Computed values

Sr2Ca2Bi2Se [I4/mmm], at 4 GPa | HSE06 | strong-absorption onset (α = 10 μm⁻¹): 1.620 eV | optical reflectivity at a wavelength of 589 nm: 35.70 % | refractive index at 589 nm: 3.724 | extinction coefficient at 589 nm: 0.923 | refractive index at 193 nm: 1.128 | extinction coefficient at 193 nm: 1.708
monoclinic I1 N3 Pb1 [#11] | PBEsol (remark: doubtful) | electron effective mass m*: 0.92 m₀
IrPtPd4Au2 [I4/mmm] | r2SCAN+rVV10 | atomic volume: 15 Å3/atom
tetragonal Cd1 Pb1 Se1 Te1 [#129] | r2SCAN | theoretical density: 7.370 g/cm³ | average nearest-neighbor distance: 2.780 Å | unit-cell parameter a: 4.468 Å | length of lattice vector c: 11.88 Å | Pb-site bond length averaged over the 6 nearest neighbours: 3.160 Å